Calculated properties

- amorphous In-Ga-Zn oxide (In:Ga:Zn = 2:1:1), O atom (bonded to 2 In, 1 Ga and 1 Zn; 3.99 Å from the defect) at interstitial H (charge -1; as H on metal; nearest metals In at 1.8 Å, Ga at 1.9 Å, Ga at 2.7 Å, Ga at 3.2 Å and In at 3.2 Å): r2SCAN (remark: not checked against measurements; a learned potential made the glass; the structure isn't a minimum in HSE06; usually not the lowest form at this charge; includes a lasting rearrangement of the glass; without the cell's charged background, about 0.2 eV higher per unit of positive charge; with the core hole its sign may differ) initial-state O 1s core-level binding energy shift relative to the O average in the defect-free film 0.38 eV, ΔE_B(O 1s, initial state) with respect to the same site in the defect-free cell -0.25 eV
- amorphous In-Zn-O with In:Zn = 5:1, O atom (bonded to 3 In; 4.00 Å from the defect) at an O vacancy holding two H (charge +2; as one H on metal and a hydroxyl; the missing O was bonded to 3 In; nearest metals In at 2.0 Å, In at 2.3 Å, In at 2.7 Å, Zn at 2.8 Å and In at 3.5 Å): r2SCAN (remark: not checked against measurements; a learned potential made the glass; without the cell's charged background, about 0.2 eV higher per unit of positive charge; with the core hole its sign may differ) initial-state O 1s core-level binding energy shift relative to the O average in the defect-free film 0.31 eV, ΔE_B(O 1s, initial state) with respect to the same site in the defect-free cell 0.25 eV
- amorphous In-Ga-O with In:Ga = 1:5, O atom (bonded to 3 Ga; 2.67 Å from the defect) at an O vacancy holding one H (charge -1; as H on metal; the missing O was bonded to 1 In and 2 Ga; nearest metals Ga at 1.4 Å, Ga at 1.6 Å, In at 2.4 Å, Ga at 2.9 Å and Ga at 3.4 Å): r2SCAN (remark: not checked against measurements; a learned potential made the glass; metals trap two of the electrons, and in HSE06 such forms are almost never as stable as charge +1; without the cell's charged background, about 0.2 eV higher per unit of positive charge; with the core hole its sign may differ) initial-state O 1s core-level binding energy shift relative to the O average in the defect-free film 0.11 eV, ΔE_B(O 1s, initial state) with respect to the same site in the defect-free cell -0.16 eV
- amorphous In-Ga-O with In:Ga = 3:1, O atom (bonded to 2 In and 1 Ga; to 3 In and 1 Ga without the defect; 3.02 Å from the defect) at an O vacancy holding one H (charge +1; as H on metal; the missing O was bonded to 4 In; nearest metals In at 1.9 Å, In at 2.3 Å, In at 2.6 Å, In at 2.8 Å and In at 3.3 Å): r2SCAN (remark: not checked against measurements; a learned potential made the glass; without the cell's charged background, about 0.2 eV higher per unit of positive charge; with the core hole its sign may differ) initial-state O 1s core-level binding energy shift relative to the O average in the defect-free film -0.27 eV, ΔE_B(O 1s, initial state) with respect to the same site in the defect-free cell -0.04 eV